Calculated properties

Calculations on the (010) La₁₇TiSn₆O₃₆ surface (P1) with r2SCAN yield a surface energy of 0.74 J/m2.